According to transition-state theory on rev-vdW-DF2//r²SCAN+rVV10, the reaction Hf(NMe2)4 → Hf(NMe2)3* + NMe2* (Hf(NMe2)4 = tetrakis(dimethylamido)hafnium) at a full inhibitor layer of butanethiol (bound by BuSH → C4H9S* + H*; 4.4 per nm²), less one molecule per cell, on bare (010) surface plane of NiSi (Pnma indexing, shortest cell edge along b) (1.13 nm² cell, gas at 10 Pa) (remark: not checked against measurements; crowded by its periodic images; from a constrained structure, not a true saddle; the final products' energy is unknown; the reference layer relaxed to a lower form; the slab has a lower form; with estimated vibrations) has a log10 of the net rate per site in s⁻¹, ignoring competing reactions (150 °C) of -45.9, a log10 of the net rate per site in s⁻¹, ignoring competing reactions (250 °C) of -38.5 and a log10 of the net rate per site in s⁻¹, ignoring competing reactions (350 °C) of -33.4.
According to transition-state theory on r²SCAN+rVV10, the reaction O-[C3H9Si]* + MoCl5 → O-MoCl4* + [C3H9Si]Cl at a full inhibitor layer of (dimethylamino)trimethylsilane (bound by SiMe3(NMe2) + H* → SiC3H9* + C2H7N; 2.3 per nm²) on hydroxylated rutile SnO$_{2}$(110) surface, terminal OH density 4.7 nm⁻² and bridging OH density 4.7 nm⁻² (1.29 nm² cell, gas at 10 Pa) (remark: not checked against measurements; from a constrained structure, not a true saddle; sensitive to the slab's thickness; the final products' energy is unknown; with estimated vibrations) has a log10 of the net rate per site in s⁻¹, ignoring competing reactions (250 °C) of -24.5, a log10 of the net rate per site in s⁻¹, ignoring competing reactions (400 °C) of -19.1 and a log10 of the net rate per site in s⁻¹, ignoring competing reactions (550 °C) of -15.7.
According to transition-state theory on r²SCAN+rVV10, the reaction C4H10O3P* + H2O → BuPO3H2 + OH* at a full inhibitor layer of butylphosphonic acid (bound by BuPO3H2 → PC4H10O3* + ½ H2; 5.6 per nm²) on bare TiN(100) (1.78 nm² cell, gas at 10 Pa) (remark: this method missed its lab check on layers' densities and losses; a higher saddle may lie on the way; its electronic state is in doubt) has a log10 of the net rate per site in s⁻¹, ignoring competing reactions (150 °C) of -17.1, a log10 of the net rate per site in s⁻¹, ignoring competing reactions (250 °C) of -13.6, a log10 of the net rate per site in s⁻¹, ignoring competing reactions (350 °C) of -11.2 and a log10 of the net rate per site in s⁻¹, ignoring competing reactions (450 °C) of -9.4.
At the transition-state theory on r²SCAN+rVV10 level, the reaction O-H* + HfCl4 → O-HfCl3* + HCl at a full inhibitor layer of butanethiol (bound by BuSH + OH* → C4H9S* + H2O; 5.8 per nm²) on hydroxylated h-La$_{2}$O$_{3}$(0001) with 10.0 OH nm⁻² (1.20 nm² cell, gas at 10 Pa) (remark: not checked against measurements; a higher saddle may lie on the way; from a constrained structure, not a true saddle; other bonds change too; the slab has a lower form; the surface has many forms, and lower ones may exist; with estimated vibrations) shows a log10 of the net rate per site in s⁻¹, ignoring competing reactions (150 °C) of -20.5, a log10 of the net rate per site in s⁻¹, ignoring competing reactions (250 °C) of -16.7 and a log10 of the net rate per site in s⁻¹, ignoring competing reactions (350 °C) of -14.0.
According to transition-state theory on r²SCAN+rVV10, the reaction O-[C10H23Si]* + HfCl4 → O-HfCl3* + [C10H23Si]Cl at a full inhibitor layer of (dimethylamino)dimethyl(octyl)silane (bound by SiMe2(nOct)(NMe2) + H* → SiC10H23* + C2H7N; 2.8 per nm²), less one molecule per cell, on amorphous SiO$_{2}$ with 4.1×10¹⁴ OH/cm² (1.45 nm² cell, gas at 10 Pa) (remark: not checked against measurements; an unconfirmed saddle; one patch of a glass that a learned potential made; the reference layer relaxed to a lower form; the separated products may be too high; the slab has a lower form; with estimated vibrations) has a log10 of the net rate per site in s⁻¹, ignoring competing reactions (150 °C) of -14.7, a log10 of the net rate per site in s⁻¹, ignoring competing reactions (250 °C) of -12.0 and a log10 of the net rate per site in s⁻¹, ignoring competing reactions (350 °C) of -10.1.
According to transition-state theory on HSE06-D3(BJ)//r²SCAN+rVV10, the reaction N-H* + Ru(EtCp)(NC4H4) → N-Ru(NC4H4)* + EtCpH (Ru(EtCp)(NC4H4) = (ethylcyclopentadienyl)(pyrrolyl)ruthenium) on non-crystalline Si$_{3}$N$_{4}$ with 4.3 surface NH$_{2}$ and 4.3 surface NH per square nanometer (1.16 nm² cell, gas at 10 Pa) (remark: r2SCAN+rVV10 missed its lab check on sticking probabilities; a structure isn't fully relaxed; its edge-sharing tetrahedra may be unusually reactive; one patch of a glass that a learned potential made; the product can fall back, so it assumes a further step that takes 1 s; the slab has a lower form) has a log10 of the net rate per site in s⁻¹, ignoring competing reactions (350 °C) of -19.2 and a log10 of the net rate per site in s⁻¹, ignoring competing reactions (450 °C) of -16.0.
At the transition-state theory on optB88-vdW//r²SCAN+rVV10 level, the reaction Ru(tmm)(CO)3 → Ru(tmm)(CO)2* + CO* (Ru(tmm)(CO)3 = tricarbonyl(trimethylenemethane)ruthenium) at a full inhibitor layer of butanethiol (bound by BuSH → C4H9S* + ½ H2; 5.9 per nm²), less one molecule per cell, on bare copper(100) (1.01 nm² cell, gas at 10 Pa) (remark: not checked against measurements; a product has no bond to the surface, and might desorb; the product can fall back, so it assumes a further step that takes 1 s; the reference layer relaxed to a lower form; with estimated vibrations) shows a log10 of the net rate per site in s⁻¹, ignoring competing reactions (150 °C) of -26.4, a log10 of the net rate per site in s⁻¹, ignoring competing reactions (250 °C) of -23.9 and a log10 of the net rate per site in s⁻¹, ignoring competing reactions (350 °C) of -22.1.
At the transition-state theory on rev-vdW-DF2//r²SCAN+rVV10 level, the reaction MoCl5 → MoCl4* + Cl* at a full inhibitor layer of acetic acid (bound by AcOH + OH* → C2H3O2* + H2O; 3.4 per nm²), less one molecule per cell, on amorphous WO$_{3}$ with 4.1 × 10¹⁴ OH/cm² (model of W native oxide) (1.46 nm² cell, gas at 10 Pa) (remark: not checked against measurements; a higher saddle may lie on the way; an unconfirmed saddle; one patch of a glass that a learned potential made; the product can fall back, so it assumes a further step that takes 1 s; with estimated vibrations) shows a log10 of the net rate per site in s⁻¹, ignoring competing reactions (250 °C) of -3.6, a log10 of the net rate per site in s⁻¹, ignoring competing reactions (400 °C) of -5.8 and a log10 of the net rate per site in s⁻¹, ignoring competing reactions (550 °C) of -7.2.
At the transition-state theory on r²SCAN+rVV10 level, the reaction Mo(NMe2)4 → C8H23MoN4* + H* (by C-H scission; Mo(NMe2)4 = tetrakis(dimethylamido)molybdenum) at a full inhibitor layer of aniline (bound by aniline → C6H6N* + ½ H2; 2.7 per nm²), less one molecule per cell, on bare tungsten(110) (1.48 nm² cell, gas at 10 Pa) (remark: not checked against measurements; an unconfirmed saddle; assumes that the H is carried off; its electronic state is in doubt; with estimated vibrations) shows a log10 of the net rate per site in s⁻¹, ignoring competing reactions (150 °C) of -1.5, a log10 of the net rate per site in s⁻¹, ignoring competing reactions (250 °C) of -2.4 and a log10 of the net rate per site in s⁻¹, ignoring competing reactions (350 °C) of -3.0.
According to transition-state theory on rev-vdW-DF2//r²SCAN+rVV10, the reaction Si-H* + MoO2Cl2 → Si-(MoO2Cl2·H)* on Si(100)(2×1) saturated with one NH$_{2}$/H pair per dimer (all NH$_{2}$ on one side of the row) (1.18 nm² cell, gas at 10 Pa) (remark: this method missed its lab check on sticking probabilities; an approximate top, which may be no true saddle; the product can fall back, so it assumes a further step that takes 1 s) has a log10 of the net rate per site in s⁻¹, ignoring competing reactions (150 °C) of -1.8, a log10 of the net rate per site in s⁻¹, ignoring competing reactions (250 °C) of -4.3, a log10 of the net rate per site in s⁻¹, ignoring competing reactions (350 °C) of -6.0 and a log10 of the net rate per site in s⁻¹, ignoring competing reactions (450 °C) of -7.2.
According to transition-state theory on r²SCAN+rVV10, the reaction Ru(tmm)(CO)3 → Ru(tmm)(CO)2* + CO* (Ru(tmm)(CO)3 = tricarbonyl(trimethylenemethane)ruthenium) at a full inhibitor layer of trimethoxy(propyl)silane (bound by Si(nPr)(OMe)3 → SiC5H13O2* + CH2O* + ½ H2; 2.0 per nm²) on bare molybdenum(110) (1.54 nm² cell, gas at 10 Pa) (remark: not checked against measurements; from a constrained structure, not a true saddle; the inhibitors move aside, over an unknown barrier; the product can fall back, so it assumes a further step that takes 1 s; the top may be a constrained point on the way into the layer; with estimated vibrations) has a log10 of the net rate per site in s⁻¹, ignoring competing reactions (150 °C) of -5.8 and a log10 of the net rate per site in s⁻¹, ignoring competing reactions (250 °C) of -5.2.
According to transition-state theory on optB88-vdW//r²SCAN+rVV10, the reaction Hf(NMe2)4 → C8H23HfN4* + H* (by C-H scission; Hf(NMe2)4 = tetrakis(dimethylamido)hafnium) at a full inhibitor layer of bis(dimethylamino)dimethylsilane (bound by SiMe2(NMe2)2 + H* → SiC4H12N* + C2H7N; 1.9 per nm²) on disordered RuO2 layer on Ru(0001), with 3.8 OH per nm² (a model of ruthenium's native oxide) (1.57 nm² cell, gas at 10 Pa) (remark: not checked against measurements; its electronic state is in doubt; one patch of a glass that a learned potential made; with estimated vibrations) has a log10 of the net rate per site in s⁻¹, ignoring competing reactions (150 °C) of -4.6, a log10 of the net rate per site in s⁻¹, ignoring competing reactions (250 °C) of -4.7 and a log10 of the net rate per site in s⁻¹, ignoring competing reactions (350 °C) of -4.8.
At the transition-state theory on r²SCAN+rVV10 level, the reaction TiBr4 → TiBr4* (between the inhibitors) at a full inhibitor layer of (dimethylamino)trimethylsilane (bound by SiMe3(NMe2) → SiC5H14N* + ½ H2; 1.9 per nm²) on bare ruthenium(0001) (1.57 nm² cell, gas at 10 Pa) (remark: not checked against measurements; from a constrained structure, not a true saddle; other bonds change too; the adsorbed precursor is ionized, so this holds only at about one per cell; the inhibitors move aside, over an unknown barrier; the product can fall back, so it assumes a further step that takes 1 s; the top may be a constrained point on the way into the layer; with estimated vibrations) shows a log10 of the net rate per site in s⁻¹, ignoring competing reactions (250 °C) of 4.1, a log10 of the net rate per site in s⁻¹, ignoring competing reactions (400 °C) of 4.0 and a log10 of the net rate per site in s⁻¹, ignoring competing reactions (550 °C) of 2.6.
At the transition-state theory on ωB97M-V//r²SCAN+rVV10 level, the reaction O-H* + Ru(EtCp)(dmpd) → O-Ru(dmpd)* + EtCpH (Ru(EtCp)(dmpd) = (2,4-dimethylpentadienyl)(ethylcyclopentadienyl)ruthenium) on amorphous Al$_{2}$O$_{3}$ with 7.2×10¹⁴ OH/cm² (1.11 nm² cell, gas at 10 Pa) (remark: r2SCAN+rVV10 missed its lab check on sticking probabilities; crowded by its periodic images; one patch of a glass that a learned potential made; the slab has a lower form) shows a log10 of the net rate per site in s⁻¹, ignoring competing reactions (150 °C) of -17.2, a log10 of the net rate per site in s⁻¹, ignoring competing reactions (250 °C) of -12.6, a log10 of the net rate per site in s⁻¹, ignoring competing reactions (350 °C) of -10.0 and a log10 of the net rate per site in s⁻¹, ignoring competing reactions (450 °C) of -8.3.
At the transition-state theory on r²SCAN+rVV10 level, the reaction C6H11* + H2 → C6H12 + H* at a full inhibitor layer of 3-hexyne (bound by hexyne + H* → C6H11*; 2.7 per nm²) on amorphous MoO$_{3}$ surface bearing 4.1 OH groups per square nanometer, a model of the native oxide on Mo metal (1.46 nm² cell, gas at 10 Pa) (remark: this method missed its lab check on layers' densities and losses; one patch of a glass that a learned potential made; the loss may only thin the layer) shows a log10 of the net rate per site in s⁻¹, ignoring competing reactions (150 °C) of -16.6, a log10 of the net rate per site in s⁻¹, ignoring competing reactions (250 °C) of -12.8, a log10 of the net rate per site in s⁻¹, ignoring competing reactions (350 °C) of -10.2 and a log10 of the net rate per site in s⁻¹, ignoring competing reactions (450 °C) of -8.3.
According to transition-state theory on optB88-vdW//r²SCAN+rVV10, the reaction Ru(acac)3 → Ru(acac)2* + acac* (Ru(acac)3 = tris(acetylacetonato)ruthenium) on bare cubic-phase TaN(100) with a distortion (1.54 nm² cell, gas at 10 Pa) (remark: r2SCAN+rVV10 missed its lab check on sticking probabilities; a structure isn't fully relaxed; crowded by its periodic images; from a constrained structure, not a true saddle; its electronic state is in doubt; the adsorbed molecule has a nearly broken bond; the ideal slab's distortion is peculiar to this cell; with estimated vibrations) has a log10 of the net rate per site in s⁻¹, ignoring competing reactions (150 °C) of 4.1, a log10 of the net rate per site in s⁻¹, ignoring competing reactions (250 °C) of 4.1, a log10 of the net rate per site in s⁻¹, ignoring competing reactions (350 °C) of 4.0 and a log10 of the net rate per site in s⁻¹, ignoring competing reactions (450 °C) of 4.0.
At the transition-state theory on ωB97M-V//r²SCAN+rVV10 level, the reaction [C6H6N]* + HfCpCl3 → Cl* + [C6H6N]Hf(C5H5)Cl2 (HfCpCl3 = trichloro(cyclopentadienyl)hafnium) at a full inhibitor layer of aniline (bound by aniline + OH* → C6H6N* + H2O; 4.2 per nm²), less one molecule per cell, on amorphous HfO$_{2}$ with 6.7×10¹⁴ OH/cm² (1.19 nm² cell, gas at 10 Pa) (remark: not checked against measurements; from a constrained structure, not a true saddle; one patch of a glass that a learned potential made; with estimated vibrations) shows a log10 of the net rate per site in s⁻¹, ignoring competing reactions (150 °C) of -0.4, a log10 of the net rate per site in s⁻¹, ignoring competing reactions (250 °C) of -0.7 and a log10 of the net rate per site in s⁻¹, ignoring competing reactions (350 °C) of -0.9.
According to transition-state theory on HSE06-D3(BJ)//r²SCAN+rVV10, the reaction Ge-H* + Hf(NMe2)4 → Ge-NMe2* + HfH(NMe2)3 (Hf(NMe2)4 = tetrakis(dimethylamido)hafnium) on H-terminated Ge(100)-(2×1), one H per surface dimer atom (1.28 nm² cell, gas at 10 Pa) (remark: r2SCAN+rVV10 missed its lab check on sticking probabilities; a lower path may exist; with estimated vibrations) has a log10 of the net rate per site in s⁻¹, ignoring competing reactions (150 °C) of -6.4, a log10 of the net rate per site in s⁻¹, ignoring competing reactions (250 °C) of -5.2, a log10 of the net rate per site in s⁻¹, ignoring competing reactions (350 °C) of -4.6 and a log10 of the net rate per site in s⁻¹, ignoring competing reactions (450 °C) of -4.2.
At the transition-state theory on HSE06-D3(BJ)//r²SCAN+rVV10 level, the reaction Ru(acac)(CO)2* + H2 → RuH(CO)2* + Hacac on amorphous Ta2O5 with 4.7 OH per nm², carrying the product of O-H* + Ru(acac)2(CO)2 → O-Ru(acac)(CO)2* + Hacac (1.27 nm² cell, gas at 10 Pa) (remark: not checked against measurements; a lower path may exist; one patch of a glass that a learned potential made; the precursor's own reaction is doubtful; the reference surface relaxed to a lower form; the slab has a lower form) shows a log10 of the net rate per site in s⁻¹, ignoring competing reactions (150 °C) of -16.3, a log10 of the net rate per site in s⁻¹, ignoring competing reactions (250 °C) of -12.5, a log10 of the net rate per site in s⁻¹, ignoring competing reactions (350 °C) of -10.0 and a log10 of the net rate per site in s⁻¹, ignoring competing reactions (450 °C) of -8.2.
At the transition-state theory on r²SCAN+rVV10 level, the reaction [C5H7O2]* + HfCl4 → Cl* + [C5H7O2]HfCl3* at a full inhibitor layer of acetylacetone (enol) (bound by Hacac + OH* → C5H7O2* + H2O; 2.8 per nm²), less one molecule per cell, on Cu2O(100) with 5.6 bridging OH per nm² (a model of copper's native oxide) (1.43 nm² cell, gas at 10 Pa) (remark: not checked against measurements; from a constrained structure, not a true saddle; in the adsorbed product the ligand only bridges to the surface; no saddle was found; the product can fall back, so it assumes a further step that takes 1 s; with estimated vibrations) shows a log10 of the net rate per site in s⁻¹, ignoring competing reactions (150 °C) of -2.8, a log10 of the net rate per site in s⁻¹, ignoring competing reactions (250 °C) of -2.2 and a log10 of the net rate per site in s⁻¹, ignoring competing reactions (350 °C) of -1.9.
At the transition-state theory on optB88-vdW//r²SCAN+rVV10 level, the reaction O-H* + Ru(tmm)(CO)3 → O-Ru(CO)3(tmm·H)* (Ru(tmm)(CO)3 = tricarbonyl(trimethylenemethane)ruthenium) at a full inhibitor layer of aniline (bound by aniline + OH* → C6H6N* + H2O; 3.6 per nm²) on native oxide of Co metal (wurtzite CoO(0001) model, 5.7 bridging OH groups per nm²) (1.40 nm² cell, gas at 10 Pa) (remark: not checked against measurements; an upper limit; from a constrained structure, not a true saddle; the final products' energy is unknown; the true top may be higher; this method nearly closes the oxide's gap; with estimated vibrations) shows a log10 of the net rate per site in s⁻¹, ignoring competing reactions (150 °C) of -24.8, a log10 of the net rate per site in s⁻¹, ignoring competing reactions (250 °C) of -20.2 and a log10 of the net rate per site in s⁻¹, ignoring competing reactions (350 °C) of -17.0.
According to transition-state theory on HSE06-D3(BJ)//r²SCAN+rVV10, the reaction MoF6 → MoF5* + F* on GaN(0001) with θ(OH) = 0.75 and θ(H$_{2}$O) = 0.25 per top-layer Ga atom (1.05 nm² cell, gas at 10 Pa) (remark: r2SCAN+rVV10 missed its lab check on sticking probabilities; includes a surface proton's move; other bonds change too; the polar slab has an unscreened field; the product can fall back, so it assumes a further step that takes 1 s; the saddle may be that of another motion; the slab has a lower form; with estimated vibrations) has a log10 of the net rate per site in s⁻¹, ignoring competing reactions (150 °C) of -2.7, a log10 of the net rate per site in s⁻¹, ignoring competing reactions (250 °C) of 0.4, a log10 of the net rate per site in s⁻¹, ignoring competing reactions (350 °C) of 0.8 and a log10 of the net rate per site in s⁻¹, ignoring competing reactions (450 °C) of -0.9.
According to transition-state theory on rev-vdW-DF2//r²SCAN+rVV10, the reaction MoCl5 → MoCl4* + Cl* on pristine tetragonal W$_{2}$N(001) adopting the β-Mo$_{2}$N structure (1.46 nm² cell, gas at 10 Pa) (remark: this method missed its lab check on sticking probabilities; its electronic state is in doubt; no saddle was found; the product can fall back, so it assumes a further step that takes 1 s; the slab has a lower form) has a log10 of the net rate per site in s⁻¹, ignoring competing reactions (150 °C) of -1.5, a log10 of the net rate per site in s⁻¹, ignoring competing reactions (250 °C) of -1.1, a log10 of the net rate per site in s⁻¹, ignoring competing reactions (350 °C) of -0.8 and a log10 of the net rate per site in s⁻¹, ignoring competing reactions (450 °C) of -0.6.
According to transition-state theory on HSE06-D3(BJ)//r²SCAN+rVV10, the reaction Ru(chd)(CO)2* + H2 → Ru(chd)(CO)(H2)* + CO on hydroxylated monoclinic ZrO2(-111), with 4.5 bridging OH per nm², carrying the product of Ru(chd)(CO)3 → Ru(chd)(CO)2* + CO (1.33 nm² cell, gas at 10 Pa) (remark: not checked against measurements) has a log10 of the net rate per site in s⁻¹, ignoring competing reactions (150 °C) of -11.2, a log10 of the net rate per site in s⁻¹, ignoring competing reactions (250 °C) of -8.2, a log10 of the net rate per site in s⁻¹, ignoring competing reactions (350 °C) of -6.2 and a log10 of the net rate per site in s⁻¹, ignoring competing reactions (450 °C) of -4.7.